1. Pb₂In(PO₄)(P₂O₇) in P2₁/c: r2SCAN electron mass (along b) 2.0 m_e, electron mass (along a) 2.3 m_e, electron mass (normal to the ab plane) 46 m_e
2. Ca₂LaCuSe₄ in Cmcm: r2SCAN+rVV10 shifted to the HSE06 gap refractive index at 589 nm (along a) 2.85, refractive index at 589 nm (along b) 2.83, refractive index at 589 nm (along c) 2.70
3. Hf₃NbV₈ in R3m: r2SCAN states at Fermi level with spin-orbit coupling 1.56 per eV per atom, cohesive energy with spin-orbit coupling 5.11 eV/atom
4. Ba₃CaIr₂O₉ in C2/c: r2SCAN mean Bader basin volume (Ba) 23.1 Å³, mean Bader basin volume (Ca) 10.5 Å³, mean Bader basin volume (Ir) 10.9 Å³, mean Bader basin volume (O) 13.1 Å³
5. La₃Co₃Cu in Cmcm: r2SCAN nearest neighbours (Co–Co) 2.34 Å, nearest neighbours (Co–Cu) 2.54 Å, nearest neighbours (La–Co) 2.95 Å
6. Ba₂PdPt₃In₄ in P-4m2: r2SCAN permittivity at 633 nm (ε1) -9.2, permittivity at 633 nm (ε2) 14
7. Ba₄Au₃ in R-3m: r2SCAN mean Bader basin volume (Ba) 31.6 Å³, mean Bader basin volume (Au) 42.6 Å³
8. C₄H₄F₃LiO₆S in P2₁/c: r2SCAN+rVV10 energy above hull 248 meV/atom, cohesive energy 4.58 eV/atom, density 1.99 g/cm³